Task: estimate the r2SCAN+rVV10 result for LiAuI6 (P-1).
Answer: average QTAIM atomic volume of Li 4.2 Å³, average QTAIM atomic volume of Au 22.8 Å³ and average QTAIM atomic volume of I 44.5 Å³

Q: What does r2SCAN meta-GGA give for Na2AmS3 (C2/m)?
A: The average QTAIM atomic volume of Na is 9.4 Å³, the average QTAIM atomic volume of Am is 18.8 Å³ and the average QTAIM atomic volume of S is 33.4 Å³.

Q: What does r2SCAN meta-GGA give for SrRhGe (P2_13)?
A: The average QTAIM atomic volume of Sr is 20.2 Å³, the average QTAIM atomic volume of Rh is 27.1 Å³ and the average QTAIM atomic volume of Ge is 24.0 Å³.

Q: What does r2SCAN+rVV10 give for La6PdCl11 (C2/m)?
A: The average QTAIM atomic volume of La is 22.6 Å³, the average QTAIM atomic volume of Pd is 35.3 Å³ and the average QTAIM atomic volume of Cl is 29.2 Å³.

Task: estimate the r2SCAN+rVV10 result for RbLaMgTe3 (Cmcm).
Answer: average QTAIM atomic volume of Rb 30.4 Å³, average QTAIM atomic volume of La 23.5 Å³, average QTAIM atomic volume of Mg 7.3 Å³ and average QTAIM atomic volume of Te 55.2 Å³

Q: What does r2SCAN meta-GGA give for La3Pd2Ag4 (C2/m)?
A: The average QTAIM atomic volume of La is 22.8 Å³, the average QTAIM atomic volume of Pd is 25.2 Å³ and the average QTAIM atomic volume of Ag is 24.0 Å³.

Task: estimate the r2SCAN meta-GGA result for LaCuAlGe2 (I-4m2).
Answer: average QTAIM atomic volume of La 22.4 Å³, average QTAIM atomic volume of Cu 15.5 Å³, average QTAIM atomic volume of Al 8.9 Å³ and average QTAIM atomic volume of Ge 24.9 Å³

Q: What does r2SCAN meta-GGA give for YPtAg (P-1)?
A: The average QTAIM atomic volume of Y is 14.7 Å³, the average QTAIM atomic volume of Pt is 26.1 Å³ and the average QTAIM atomic volume of Ag is 20.6 Å³.